Calculated properties

r²SCAN run on amorphous InGaZnO4 with a low mass density of 5.53 g cm⁻³, Zn atom (with a share of the trapped electrons; neighbours O at 1.97, 2.17 and 2.19 Å; nearest metal Zn at 2.43 Å; 3.58 Å from the defect) at interstitial H (charge -1; as a hydroxyl; nearest metals Zn at 2.6 Å, In at 2.8 Å, Ga at 2.9 Å, Ga at 2.9 Å and In at 3.1 Å) (remark: such values missed their lab check; a learned potential made the glass; it may ionize in a larger cell; metals trap two of the electrons, and in HSE06 such forms are almost never as stable as charge +1) finished: quadrupole coupling C_Q of ⁶⁷Zn = -27.2 MHz, field-gradient asymmetry η = 0.22
transition-state theory on optB88-vdW//r2SCAN+rVV10 run on dehydrated a-SiO2 (1.4 free OH nm⁻², strained and exposed Si), reaction SiHCl3 → SiHCl2* + Cl* (opening one of the surface's Si-O bonds), 1.45 nm² periodic slab, gas held at 10 Pa (remark: r2SCAN+rVV10 missed its lab check on sticking probabilities; one patch of a glass that a learned potential made; the product can fall back, so it assumes a further step that takes 1 s; the slab has a lower form) finished: log10 of the net rate per site in s⁻¹, ignoring competing reactions (150 °C) = 2.1, log10 of the net rate per site in s⁻¹, ignoring competing reactions (250 °C) = 0.1, log10 of the net rate per site in s⁻¹, ignoring competing reactions (350 °C) = -1.9, log10 of the net rate per site in s⁻¹, ignoring competing reactions (450 °C) = -3.5